Calculated properties

Compound	Symmetry	Case	Theory	Remark	Result
CO2 on O-precovered Ir(211) (5.5 O/nm²)	-	lateral cell area: 1.09 nm²	rev-vdW-DF2	-	O-C bond length within the adsorbate 1.17 Å
bare AlN(10-10)	-	ordered monolayer of the sulfonic acid C6H6O3S (R-SO3H → RSO3* + H*, R = phenyl, H* on a surface anion), 4.32 molecules per nm², 2 per cell	rev-vdW-DF2	-	mean number of bonds to the surface 1.5 per molecule; mean bond length from the molecule's O to the surface's Al 1.85 Å
vacancy on the C site near the SiO2-on-4H-SiC(1-100) interface	-	in 4H-SiC, 5.6 Å from interface 2, site coordinated by 4 Si	HSE06	one site in one model; this method missed its lab check; includes rebonding	vertical level above valence band of 4H-SiC (charge -1 to -2) 3.45 eV; relaxation energy after the vertical transition (charge -1 to -2) 0.69 eV; vertical level above valence band of 4H-SiC (charge -2 to -1) 2.16 eV; relaxation energy after the vertical transition (charge -2 to -1) 0.61 eV; mass-weighted displacement ΔQ between the charge states (-1/-2) 3.1 amu^½ Å
Si–Si bond rupture on H₂O attack in aqueous medium (silicon represented by the cluster SiF3–SiH2F)	-	neat H₂O, associative path, 3 added explicit H₂O	DLPNO-CCSD(T)/CBS//B3LYP-D4 plus ωB97M-V/SMD solvation	this method missed its lab check	Gibbs energy of the reactant complex relative to the separated reactants (25 °C) 8.8 kJ/mol; Gibbs energy of the first transition state relative to the separated reactants (Si-O forms and H transfer, 25 °C) 51.1 kJ/mol; Gibbs energy of the intermediate relative to the separated reactants (adduct, 25 °C) 15.5 kJ/mol; Gibbs energy of the second transition state relative to the separated reactants (Si-Si breaks and 3 H transfers, 25 °C) 96.8 kJ/mol; Gibbs energy of the product complex relative to the separated reactants (25 °C) -104.2 kJ/mol
prereaction complex for gas-phase formation of BBr2N(CH3)2 and HBr from BBr3 and HN(CH3)2 by protonolysis	-	total electron spin 0	PW6B95-D3(BJ)//ωB97X-D3(BJ)	not checked against measurements	enthalpy at 298 K relative to the separated reactants -135.1 kJ/mol
B1 magnesia	-	Os substituting for Mg, charge +3, spin 3/2, about Oh symmetry, nucleus: O with 6 Mg at 2.08 to 2.14 Å, 3.6 Å from the atom with the most spin, mean of 8 alike	PBEsol on HSE06 geometries	-	isotropic ¹⁷O hyperfine coupling a -0.65 MHz; axial ¹⁷O hyperfine coupling b (A∥ = a + 2b) -0.32 MHz; quadrupole coupling eQVzz/h of ¹⁷O -0.09 MHz; net spin on the atom (in its Voronoi cell) 0.007 electrons
α-cristobalite SiO2(101) slab bearing 4.9 single silanols (≡Si-OH) per square nanometer of surface	-	band of the bend of OH bonded to Si (the 3rd highest in wavenumber of 3 such; one mode per cell) at the reacting site before the step Ge-O-H* + Hf(NMe2)4 → Ge-O-Hf(NMe2)3* + HNMe2 (earlier: GeCl4 binds at O-H and loses Cl as HCl, then H2O replaces the grafted group's Cl with OH, releasing HCl (three times)), A_cell = 1.6 nm²	rev-vdW-DF2	not checked against measurements	infrared intensity (per cell, field normal to the surface) 29 km/mol
Si0.5Ge0.5(100) with all dimers as OH–Si–Ge–H, alternating in orientation along the row	-	C atom (in C2H4; bonded to 2 H and C, and to Si of the surface) of reacted C2H4 (inserted into a surface Ge-Si bond), adsorbate coverage of 0.82 per nm²	HSE06 ΔSCF on r2SCAN+rVV10 geometries	not checked against measurements; one random arrangement of the alloy; other products may be lower	core-level C 1s binding-energy shift (relative to C bonded to 2 H and C in gaseous C2H4) -2.38 eV
Si(110) with adsorbed H covering the rest of the surface	-	band of the antisymmetric deformation of CH3 bonded to Si (2 modes per cell) at the reacting site after the step SiH3CH3(g) → SiH2CH3* + H* (at two bonded surface atoms (bare Si and bare Si)), A_cell = 1.3 nm²	rev-vdW-DF2	not checked against measurements; the product may have lower forms	infrared intensity (per cell, field normal to the surface) 0.9 km/mol
monoclinic HfO2	P21/c	Lu on Hf's site next to Zr on Hf's site, charge 0, spin 1/2, about C1 symmetry, nucleus: O with 3 Hf at 2.04 to 2.20 Å, 2.69 Å from the atom with the most spin	PBEsol on HSE06 geometries	-	isotropic ¹⁷O hyperfine coupling a -6.75 MHz; axial ¹⁷O hyperfine coupling b (A∥ = a + 2b) -12.4 MHz; quadrupole coupling eQVzz/h of ¹⁷O -1.50 MHz; net spin on the atom (in its Voronoi cell) 0.080 electrons
the first transition state in the aqueous cleavage of the Si-O bond of SiH(GeH3)2-OH (a cluster model of SiGe) by acid hydrolysis with H3O⁺	-	3 further explicit waters, etchant at 1 mol/L, associative path; at this point: Si-O forms and H transfer	B3LYP-D4/C-PCM	-	Si-O distance (bond to the leaving group) 1.808 Å; magnitude of the imaginary frequency 449 cm-1; Si-O distance (forming bond) 2.378 Å; angle between the forming bond and the bond to the leaving group 168 degrees
cubic scandia	-	complex of a vacancy on the O sublattice and Al substituting for Sc, minimum-energy configuration at every charge state	HSE06	not checked against measurements	lowest principal value of the elastic dipole (positive if it expands the crystal) (charge 0) -10.3 eV; middle principal value of the elastic dipole (positive if it expands the crystal) (charge 0) -8.1 eV; highest principal value of the elastic dipole (positive if it expands the crystal) (charge 0) -7.5 eV
amorphous InGaZnO4 with 6.9 OH per nm²	-	band of the Ga-O stretch of OH bonded to Ga (the higher in wavenumber of 2 such; one mode per cell) at the reacting site before the step O-H* + HfCl4 → O-HfCl3* + HCl, 1.2 nm² cell	PBEsol	not checked against measurements; one small patch, and a learned potential made the glass; rough, from few k-points	infrared intensity (per cell, summed over both in-plane directions) 82 km/mol
amorphous InZnO_x (In/Zn = 1/5)	-	Zn atom (bonded to 3 O and 1 H; to 4 O without the defect; 2.09 Å from the defect) at an O vacancy holding one H (charge +1; as H on metal; the missing O was bonded to 4 Zn; nearest metals Zn at 1.9 Å, Zn at 2.0 Å, Zn at 2.1 Å, Zn at 2.1 Å and Zn at 3.5 Å)	LAK on r2SCAN geometries	such values missed their lab check; a learned potential made the glass; the sign means little, as η is near 1	quadrupole coupling C_Q of ⁶⁷Zn -43.5 MHz
C2H5/η2-CuAl(001) (Al/Cu-terminated, b < c < a setting)	-	lateral cell area: 1.23 nm²	RPBE//rev-vdW-DF2	not checked against measurements	mean formation energy per adsorbate (6.5 per nm², against CH4(g) and H2(g)) 1.82 eV; mean formation energy per adsorbate (8.1 per nm², against CH4(g) and H2(g)) 2.15 eV
aqueous conversion of [Ce(HSO4)(H2O)7]³⁺ (dodecahedral, singlet, ligand bound by 1 sulfuryl O, protonated at sulfuryl O) to [Ce(HSO4)(H2O)7]³⁺ (square antiprismatic, singlet, ligand bound by 1 sulfuryl O, protonated at sulfuryl O)	-	ligand, in any protonation state: sulfate	ωB97M-V/SMD//B3LYP-D4 with 12 explicit outer waters and a learned potential's vibrations	not checked against measurements; unsure by about 10 kJ/mol	standard Gibbs energy change at 25 °C 8.0 kJ/mol